Calculated properties

CaScZn₄ [Pmmm] / r2SCAN+D3(BJ) / average volume per atom 18 Å³ per atom
Ir2Cu [I4/mmm] / DFT-LDA / average volume per atom 13 Å³ per atom
In2Al2As3Sb [R3m] / GFN1-xTB (tight binding) / average volume per atom 25 Å³ per atom
CaAgGa₃ [I4̄m2] / r2SCAN+SOC / average volume per atom 20 Å³ per atom
Hf₄BN₃ [Pm3̄m] / mBEEF / average volume per atom 12 Å³ per atom
K₃In₂I₅ [I4/mmm] / mBEEF / average volume per atom 45 Å³ per atom
LaAu₂Ge₂ [I4/mmm] / HSE06 hybrid DFT / average volume per atom 21 Å³ per atom
CuAlTe₂ (copper aluminium ditelluride) [I4̄2d] / DFT (PBEsol) / average volume per atom 27 Å³ per atom
LuNi₂Si₂ [I4/mmm], uniaxial strain ∥ [100]: -2% / HSE03+SOC / average volume per atom 14 Å³ per atom
NiCd₃O₄ [Pmmm] / PET-OMat-S (machine-learned potential) / average volume per atom 13 Å³ per atom
VNb₂W₃ [P4/mmm] / TPSS / average volume per atom 16 Å³ per atom
In4NAs2P [R3m] / PET-OMat-S (machine-learned potential) / average volume per atom 25 Å³ per atom
Y2Mn4SnSi3 [Amm2] / PET-OMat-S (machine-learned potential) / average volume per atom 17 Å³ per atom
ordered Ca₅Mg₀.₅Cd₀.₅ [I4/mmm] / MACE-MPA-0 (machine-learned potential) / average volume per atom 38 Å³ per atom
IrPtAl₂ [Fm3̄m] / DFT-LDA / average volume per atom 14 Å³ per atom
Pd₃Se₂ [R32], at 10 GPa / MACE-MPA-0 (machine-learned potential) / average volume per atom 17 Å³ per atom
Cd2Zn2SeTe3 [P3m1] / vdW-DF3-opt1 / average volume per atom 29 Å³ per atom
LuCuO₂ [R3̄m] / HSE06 hybrid DFT / average volume per atom 15 Å³ per atom
Na₂CdPbO₄ [I4̄2m] / BEEF-vdW / average volume per atom 18 Å³ per atom
SnZnS₂ [R3m], biaxially strained by -0.75% in the (0001) plane / rev-vdW-DF2 / average volume per atom 24 Å³ per atom
HfTeH₂ [R3m] / r2SCAN meta-GGA / average volume per atom 14 Å³ per atom
GeAs2 [Pa-3] / WC / average volume per atom 21 Å³ per atom
LaCo2B2 [I4/mmm], -1% biaxial strain in the (001) plane / r2SCAN meta-GGA / average volume per atom 13 Å³ per atom
ScIn₄GaN₆ [C2/m] / DFT (PBEsol) / average volume per atom 12 Å³ per atom